Calculated properties

MoO2Cl2 on Si/Mo(321) at an Si precoverage of 5.4 atoms/nm², slab cell with a surface area of 1.11 nm²
functional: rev-vdW-DF2
remark: it may split as it lands
sum of net atomic Bader charges over the adsorbate: -2.44 e
ΔWF on adsorption: 0.30 eV
highest harmonic wavenumber of the adsorbate: 626 cm^-1

amorphous Al2O3 on an amorphous SiO2 substrate, Al atom (bonded to 4 O at 1.75 to 1.94 Å and 1 Al at 2.67 Å; 2.7 Å from the defect's centre; 5.3 Å into the amorphous Al2O3 from the interface) at an O vacancy (charge -2; 5.2 Å into the amorphous Al2O3 from the interface) in a stack
functional: r²SCAN ΔSCF on HSE06 geometries
remark: atoms' shifts narrowly missed their lab check; one small model of the interface; the frozen core made Al's shifts 12% off in test molecules
ΔBE(Al 2p) vs. the interior mean of defect-free amorphous Al2O3: -1.64 eV

CoSi2 (cobalt disilicide) in Fm-3m, No. 225, single additional Ni atom, on a Co site, having kicked out the Co atom
functional: RPBE
remark: not checked against measurements; a lower pair with a displaced host atom isn't counted
formation energy relative to the most stable Ni site in the extreme Co-rich limit, where a native defect has zero formation energy: 0.09 eV
formation energy relative to the most stable Ni site in the extreme Si-rich limit, where a native defect has zero formation energy: 1.00 eV
formation energy relative to the most stable Ni site, at the midpoint of the chemical potential range: 0.55 eV

bare Al(111), ordered monolayer of the amine C18H39N (R-NH2 → RNH2*, R = octadecyl)
functional: BEEF-vdW on rev-vdW-DF2 geometries
remark: this kind of calculation missed its lab check
packing density with the lowest energy per molecule among 3.63, 4.15 and 4.84: 3.63 molecules/nm²

SiH2I2 adsorbate on Si-terminated TaSi2(10-12) bearing 6.5 I atoms nm⁻², slab cell with a surface area of 1.53 nm²
functional: rev-vdW-DF2
remark: this method missed its lab check on clean surfaces; the surface itself rearranges; an adsorbed state may be short-lived; it may split as it lands; the search may have missed a lower arrangement of the layer
E_ads (negative if bound): -0.49 eV

baddeleyite-type hafnium(IV) oxide, palladium on the hafnium site (Pd(Hf)), charge +1, spin 1/2, about C1 symmetry, nucleus: O with 1 Pd at 2.01 Å and 2 Hf at 2.32 to 2.33 Å, with the most spin
functional: DFT-HSE06
oxygen-17 hyperfine interaction tensor eigenvalue closest to zero: 63.3 MHz
principal component of A(¹⁷O) with the second-largest magnitude: 74.1 MHz
largest-magnitude principal value of the ¹⁷O hyperfine tensor: -310 MHz
core-polarisation term of the isotropic ¹⁷O HFCC: 112 MHz

α-aluminum(III) oxide, zinc-copper pair (Zn(Al)–Cu(i)), charge +1, spin 1/2, about C1 symmetry, nucleus: O with 4 Al at 1.91 to 2.10 Å and 1 Cu at 1.97 Å, 1.97 Å from the atom with the most spin
functional: r²SCAN on HSE06 geometries
remark: in a test radical the isotropic part was over 25% off the all-electron value
¹⁷O A_iso: -32.5 MHz
electron–nuclear dipolar coupling constant T for ¹⁷O (A∥ = A_iso + 2T): -14.7 MHz

shorted capacitor of wurtzite Al0.67Sc0.33N (0001) on Ti-ended TiN(111) and under W(110), 8 cation planes thick, ordered alloy with zigzag chains of the rarer cation, rock-salt TiN and bcc W strained to fit the film, abrupt single-domain model
functional: TASK on r²SCAN+rVV10 geometries
remark: not checked against measurements; the bottom electrode is strained by up to 5.6%
ΔΦ_Bn (mean of top and bottom interfaces, up minus down polarization): -0.37 eV

zinc-blende SiGe, palladium on the silicon site (Pd(Si)), an ordered alloy, charge -1, spin 1/2, about C1 symmetry, nucleus: Ge with 4 Si at 2.40 Å, 5.96 Å from the atom with the most spin
functional: DFT-HSE06
remark: not the lowest state that a search found; the ground state is unsure; sensitive to the k-mesh; the isotropic part lacks core polarization
⁷³Ge Fermi contact hyperfine interaction: -14.8 MHz
uniaxial part (A∥ − A_iso)/2 of the Ge-73 hyperfine tensor: -1.52 MHz

amorphous In-Zn oxide (In:Zn = 1:2), O atom (bonded to 3 In and 1 Zn at 1.99 to 2.47 Å), defect-free, quenched sample 3
functional: LAK on r²SCAN geometries
remark: such values missed their lab check; a learned potential made the glass
¹⁷O quadrupolar coupling constant C_Q: 1.00 MHz

Si-C scission of SiF3-C6H5 by F⁻ in water, modelling a low-k film before or after plasma exposure, 3 additional explicit H₂O, etchant at 1 mol L⁻¹, associative reaction path
functional: r²SCAN-D4/SMD//B3LYP-D4
remark: this method missed its lab check; the change with temperature is unreliable
common logarithm of the transition-state theory (TST) rate per bond per second in 1 molar etchant at 80 °C: -1.9

amorphous mixed oxide of indium, gallium and zinc in the atomic proportions 1:1:2, O atom (bonded to 2 In, 1 Ga and 1 Zn; 3.38 Å from the defect) at interstitial H (charge +1; as a hydroxyl; nearest metals Ga at 2.4 Å, Zn at 2.5 Å, Ga at 2.7 Å, Zn at 2.8 Å and In at 2.9 Å)
functional: DFT-r2SCAN
remark: such values missed their lab check; a learned potential made the glass
¹⁷O quadrupolar coupling constant C_Q: -2.87 MHz
electric-field-gradient (EFG) asymmetry η: 0.46

gaseous TiCp2Cl2, name: dichlorobis(cyclopentadienyl)titanium
functional: G0W0@ωB97X-D3(BJ)//ωB97X-D3(BJ)
remark: not checked against measurements
ionisation energy of occupied level 19, counted from the highest, degenerate levels grouped: 27.6 eV

step Ru(acac)2(CO)2* → Ru(acac)2(CO)* + CO* on the (0001) face of ruthenium precovered by 5.0 O atoms per nm², 1.59 nm² cell, acac: acetylacetonate
functional: harmonic transition-state theory on RPBE//rev-vdW-DF2
remark: may be too fast, as any rise to the separated fragments isn't counted; the reactant is unbound in this method, so this means little
log10 of the forward rate constant in s⁻¹ at 200 °C: 9.7
log10 of the forward rate constant in s⁻¹ at 300 °C: 10.3
log10 of the forward rate constant in s⁻¹ at 400 °C: 10.6

aqueous conversion of [Zr(H3SiO4)2(H2O)6]²⁺ (dodecahedral, singlet, ligand bound by 2 O, protonated at O ×6) to [Zr(H3SiO4)2(H2O)5]²⁺ (capped octahedral, singlet, ligand bound by 2 O, protonated at O ×6), balanced by liquid water; ligand, in any protonation state: silicate
functional: r²SCAN-D4/SMD//B3LYP-D4 with no outer waters
remark: not checked against measurements
change in standard Gibbs free energy at 25 °C: -13.1 kJ/mol

wurtzite AlN in P63mc, Ga on Al's site next to Hf on Al's site, charge 0, spin 1/2, about C1 symmetry, nucleus: Al with 4 N at 1.90 to 1.92 Å, 2.97 Å from the atom with the most spin
functional: PBEsol on HSE06 geometries
quadrupole coupling constant C_Q(²⁷Al): -1.79 MHz
spin density integrated over the atom's Voronoi cell: 0.108 electrons